compound  symmetry  method  remark  result
Li2CoCl4  P2/m  r2SCAN+U  -  46 component of the elastic stiffness tensor in Voigt notation -2.9 GPa
Ti5Ni4P4  I4/m  DFT (r2SCAN)  -  ⟨V_Bader⟩(Ti) 10.4 Å3; ⟨V_Bader⟩(Ni) 11.2 Å3; ⟨V_Bader⟩(P) 17.2 Å3
VFe2Rh  P4/mmm  DFT (r2SCAN)  -  ħω_p (intraband, unscreened) 4.77 eV; energy of the lowest plasmon mode 11.09 eV; solar-weighted absorptance of an optically thick sample 38 %; T_lum (film thickness 10 nm) 9 %; spectral width of the hyperbolic regime 0.00 eV; average interband ε₂ between 800 and 2500 nm 28
CuNiMnO4  Imma  r2SCAN+U  -  ⟨V_Bader⟩(Cu) 11.1 Å3; ⟨V_Bader⟩(Ni) 8.5 Å3; ⟨V_Bader⟩(Mn) 6.6 Å3; ⟨V_Bader⟩(O) 11.2 Å3
C4H14MgN2O10P2  P2_1  hybrid DFT (HSE06)  -  calculated E_g^dir 5.71 eV; calculated E_g (with SOC) 5.71 eV
Ba2TiTaO6  Immm  r2SCAN+U  -  density ρ 7.34 g/cm3
HgP  R-3m  r2SCAN+rVV10  -  P–P nearest-neighbor distance 2.25 Å; Hg–Hg nearest-neighbor distance 3.27 Å
tavorite-type LiMn(PO4)F  -  hybrid DFT (HSE06)  -  largest unsigned sphere-projected magnetic moment among manganese sites 3.37 Bohr magnetons
CsLiHg2Cl6  R-3  r2SCAN+rVV10  -  electron effective mass 0.68 m_e
La4Ag3Zn  Pmm2  DFT (r2SCAN)  metallic, and in good metals electrons carry most of the heat  Pugh's ductility index (B/G) 5.54; longitudinal sound velocity v_L 2.95 km/s; transverse wave speed c_T 1.13 km/s; mean sound speed 1.28 km/s; T_Debye 125 K; κ_L,min 0.31 W/m-K
pyrochlore Mn2Sb2O7  -  r2SCAN+U  -  electron DOS effective mass 0.31 m_e; effective density of states for electrons at T = 300 K 4.4e+18 cm⁻³; gap to the next-higher conduction band in the same spin channel 1.79 eV; hole effective mass m_h* 14 m_e; m_dh* 7.1 m_e; N_V (300 K) 4.7e+20 cm⁻³
SrNiIrZn  R3m  DFT (r2SCAN)  -  3d orbital population per Ni atom (occupied states) 8.9; occupied Ni 3d band center relative to the Fermi level -1.92 eV; 5d orbital population per Ir atom (occupied states) 8.5; occupied Ir 5d band center relative to the Fermi level -2.54 eV; 3d orbital population per Zn atom (occupied states) 10; occupied Zn 3d band center relative to the Fermi level -7.50 eV
C15H14FNO2  C2  r2SCAN+rVV10  -  shortest H–O bond length 1.02 Å; shortest C–H bond length 1.08 Å; shortest C–N bond length 1.28 Å; shortest C–O bond length 1.34 Å; shortest C–F bond length 1.35 Å; C–C nearest-neighbor distance 1.38 Å
ScMg3Au12  P4/mmm  DFT (r2SCAN)  -  scandium electric field gradient (V_zz) 0.58 ×10²¹ V/m²; η_Q(Sc) 0.00; magnitude of e²qQ/h at the Sc site 3.08 MHz; highest ν_NQR(Sc) 0.660 MHz
Ca4AgAl3  Pmm2  DFT (r2SCAN)  -  G 20.2 GPa; elastic modulus (E) 50.9 GPa; Poisson's ratio σ 0.26; density ρ 2.62 g/cm3; K 32.0 GPa; universal elastic anisotropy (A_U) 2.1
Ti4C  R-3m  DFT (r2SCAN)  -  ⟨V_Bader⟩(Ti) 15.7 Å3; ⟨V_Bader⟩(C) 12.8 Å3